First-principles data

α-germanium, substitutional Ba impurity (Ba_Ge) by HSE06 => shortest Ba–Ge bond length, q = 0 2.86 angstrom, displacement of Ba from the lattice site in charge state 0 1.39 angstrom, shortest Ba–Ge bond length, q = -1 3.12 angstrom, displacement of Ba from the lattice site in charge state -1 1.38 angstrom, shortest Ba–Ge bond length, q = -2 3.13 angstrom, displacement of Ba from the lattice site in charge state -2 1.38 angstrom